First-principles data

hydroxylated m-HfO2(-111) with terminal and bridging OH coverages of 2.3 and 2.3 nm⁻², O atom (in C6H18HfN3O3; bonded to C, O and Hf) of the adsorbed product of the step O-Hf(NMe2)3* + O3 → O-Hf(NMe2)2(NMeCH2-OOOH)* (earlier: Hf(NMe2)4 binds at O-H and loses NMe2 as HNMe2), θ = 0.76 nm⁻²
functional: r²SCAN ΔSCF on r²SCAN+rVV10 geometries
remark: its lab check passed, but had no case like this; the product may have lower forms
initial-state component of the O 1s binding energy shift with respect to the substrate line: 2.80 eV

a free-standing (101) film of 6 cation layers cut from rutile (P42/mnm) SnO2, at -2% biaxial strain, bare
functional: r²SCAN+rVV10
remark: not checked against measurements; the k-mesh can miss a band edge
two-surface average ionization energy (IE): 7.66 eV
E_ea averaged over the two sides: 6.05 eV
calculated VBM–CBM gap (counting any surface states): 1.6 eV

fluorine-passivated α-Al2O3(0001) with 15.3 fluorine atoms per nm², reaction Al(acac)2* + F* + Hacac(g) → Al(acac)3* + HF(g) at a top Al atom (originally bonded to 3 O and 3 F), 1.37 nm^2 surface supercell
functional: ωB97M-V//r²SCAN+rVV10
remark: not checked against measurements; a state may be metastable
reaction energy for uptake of the ligand: 0.61 eV

clean Si(001)-(2×1), reaction GeH4(g) → GeH3* + H* (dissociative adsorption; GeH3 goes to the Ga atom and H to the Si atom) at the two atoms of one dimer (bare Si and bare Ga), periodic surface cell, 2.36 nm²
functional: r²SCAN+rVV10
new Ge-Ga bond length in the product: 2.42 Å
new H-Si bond length in the product: 1.49 Å

amorphous In-Ga-Zn oxide (In:Ga:Zn = 1:1:4), Zn atom (bonded to 4 O; 3.22 Å from the defect) at interstitial H (charge -1; as H on metal; nearest metals Zn at 1.7 Å, In at 1.8 Å, Zn at 2.6 Å, Ga at 3.2 Å and Zn at 3.2 Å)
functional: DFT-r2SCAN
remark: not checked against measurements; a learned potential made the glass; usually not the lowest form at this charge; without the cell's charged background, about 0.2 eV higher per unit of positive charge; with the core hole its sign may differ
initial-state Zn 1s core-level binding energy shift relative to the Zn average in the defect-free film: -0.10 eV
initial-state ΔBE(Zn 1s) vs. the same atom without the defect: -0.13 eV

TiO2 (rutile phase, 8-f.u. supercell, 5 Ti replaced with Sn), one quasi-random cell, stress-free, space group Imm2
functional: r²SCAN+rVV10
remark: not checked against measurements
⟨Sn–X⟩ bond length: 2.053 Å
min. Sn bond length: 2.020 Å
ECoN(Sn): 6
max. Sn displacement from ideal site: 0.03 Å
⟨Ti–X⟩ bond length: 1.965 Å
min. Ti bond length: 1.906 Å

gaseous RuF2Cl2, name: dichlorodifluororuthenium
functional: PBE0-D3(BJ)//ωB97X-D3(BJ)
remark: not checked against measurements
first VDE of the corresponding monoanion: 4.55 eV

argon–cadmium neutral-atom pair in isolation, state: lowest found, energy reference: free atoms
functional: scalar-relativistic PBE0
remark: not checked against measurements
two-body interaction energy at 0.7 Å separation: 543.5 eV
two-body interaction energy at 0.8 Å separation: 325.3 eV
two-body interaction energy at 0.9 Å separation: 202.8 eV
two-body interaction energy at 1 Å separation: 131.9 eV
two-body interaction energy at 1.1 Å separation: 88.71 eV
two-body interaction energy at 1.2 Å separation: 60.78 eV

gaseous Si(iPr)Cl3, name: trichloro(isopropyl)silane
functional: ωB97M-V//ωB97X-D3(BJ)
ΔE_relax (cation, neutral geometry → cation geometry): -0.91 eV

ordered Ge0.25Si0.75 (P-4m2), As at an interstitial site, alloy with ordered site occupancies
functional: G₀W₀@r²SCAN + r²SCAN relaxation energies
remark: a lower state may be missing; a charge may not be stable; not converged with the cell's size; not checked against measurements
(0/1+) charge transition level above the VBM: 0.50 eV
(1−/0) charge transition level above the VBM: 0.67 eV

layered hexagonal GaN co-doped with 16.7 cat% Mg and 16.7 cat% Si, held flat, fully relaxed Ga32Mg8Si8N48 supercell, one special quasi-random structure
functional: HSE06 on r²SCAN+rVV10 geometries
remark: this method missed its lab check
calculated VBM–CBM gap (counting any defect levels): 2.8 eV

gas-phase reaction Al(CH3CH(CH3)O)(C2H5)2 → Al(C2H5)2(CH3) + CH3CHO
functional: rev-vdW-DF2//PBE0-D3(BJ)
remark: not checked against measurements
ΔH_298K of reaction: 170.5 kJ mol⁻¹

InGaZnO4 (amorphous, low density, 5.24 g/cm³), Zn atom (bonded to 4 O at 1.93 to 2.11 Å), quenched structure 8, no defects
functional: r²SCAN with semicore states
remark: such values missed their lab check; a learned potential made the glass
C_Q(⁶⁷Zn): 18.0 MHz

the gas-phase dissociation Si(GeH3)Cl3⁻ → Si(GeH3)Cl2⁻ + Cl
functional: ωB97M-V//ωB97X-D3(BJ)
remark: not checked against measurements
0 K dissociation energy: 2.62 eV

non-crystalline In-Zn oxide of metal composition In:Zn = 1:5, In atom (with a share of the trapped electrons; neighbours O at 2.10, 2.21 and 2.23 Å; nearest metal Zn at 2.60 Å; 4.26 Å from the defect) at interstitial H (charge -1; as a hydroxyl; nearest metals Zn at 2.3 Å, Zn at 2.3 Å, Zn at 2.6 Å, Zn at 2.7 Å and Zn at 2.9 Å)
functional: HSE06 on r²SCAN geometries
remark: such values missed their lab check, which had only other elements; a learned potential made the glass; it may ionize in a larger cell; metals trap two of the electrons, and in HSE06 such forms are almost never as stable as charge +1
¹¹⁵In nuclear quadrupole coupling constant (C_Q): -304 MHz
electric-field-gradient (EFG) asymmetry η: 0.32

rock-salt Al0.75Sc0.25N with 12.5% Hf substitution and 4.17% compensating cation vacancies (both per cation site), fully relaxed Al28Sc12Hf6N48 supercell, one special quasi-random structure
functional: DFT-PBEsol
remark: not checked against measurements
a-axis lattice parameter: 4.252 Å

a-InGaZnO (In:Ga:Zn = 2:3:1), 14 non-hydroxyl O atoms (those within 4 Å of the defect) at interstitial H (charge -1; as a hydroxyl; nearest metals Ga at 2.3 Å, Ga at 2.4 Å, Ga at 2.5 Å, In at 2.5 Å and In at 2.8 Å)
functional: DFT-r2SCAN
remark: not checked against measurements; a learned potential made the glass; it may ionize in a larger cell; metals trap two of the electrons, and in HSE06 such forms are almost never as stable as charge +1; without the cell's charged background, about 0.2 eV higher per unit of positive charge
mean initial-state O 1s core-level shift (CLS) in binding energy vs. the same atoms without the defect: -0.03 eV

C (Fd-3m), Os on C's site, net spin 1 μB at charge +1 and 0 μB at charge 0
functional: DD-r²SCAN
configuration-coordinate difference ΔQ between the q = +1 and q = 0 equilibrium geometries: 0.20 amu^½ Å
largest single-atom relaxation between charge states +1 and 0: 0.01 Å

gaseous CuCp(OH2)
functional: PBE0-D3(BJ)
molecular dipole: 5.63 D
HOMO level: -5.20 eV
calculated HOMO-LUMO separation: 3.87 eV
ZPE: 281.8 kJ mol⁻¹
standard molar entropy at 298 K: 381 J/(mol K)
harmonic frequency of the mode with the highest IR intensity: 457 cm-1

O vacancy holding two H in amorphous Ga2O3, avg. over sites
functional: DD-PBE0
remark: a learned potential made the glass; not checked against measurements
vacancy-filling energy per H relative to H2 gas, with charge 0 empty and 0 filled and the Fermi energy at the conduction-band minimum (negative if favorable): 0.24 eV
vacancy-filling energy per H relative to H2 gas, with charge +2 empty and 0 filled and the Fermi energy at the conduction-band minimum (negative if favorable): -1.25 eV

initially bare cubic TaN(100), after adsorbing 1.3 O per nm², 0.77 nm² cell
functional: rev-vdW-DF2//r²SCAN+rVV10
remark: a rebuilt layer, which a real surface needn't reach; the starting surface has a lower form
E_vac − E_F: 4.31 eV
modification-induced work function change, ΔΦ: 0.79 eV

Co (P63/mmc), freestanding nanowire (growth direction [10-10], diameter 0.56 nm), periodic cell containing 10 atoms
functional: DFT-PBEsol
mean bond-length relaxation (d_relaxed − d_ideal)/d_ideal from the ideal cut: -3.2 %
maximum transverse internuclear separation d_max in the wire: 5.0 Å

a 5-layer stack of GaSe in AbbA BccB CaaC AbbA BccB stacking, sites lettered from the bottom, anions in capitals
functional: DFT (LDA)
remark: not checked against measurements
site-averaged electrostatic potential difference φ_2 − φ_1 (layers indexed bottom to top): -20.3 mV
site-averaged electrostatic potential difference φ_3 − φ_2 (layers indexed bottom to top): -28.8 mV
site-averaged electrostatic potential difference φ_4 − φ_3 (layers indexed bottom to top): -30.6 mV
site-averaged electrostatic potential difference φ_5 − φ_4 (layers indexed bottom to top): -41.5 mV

polar orthorhombic (Pca21) HfO2 with Gd on 6.25% of the cation sites, Ce on 3.12% of the cation sites and compensating vacancies on 1.56% of the O sites, stress-free, one quasi-random Hf29Gd2CeO63 cell
functional: DFT-PBEsol
remark: not checked against measurements; 4f levels left out
calculated VBM–CBM gap (counting any defect levels): 1.8 eV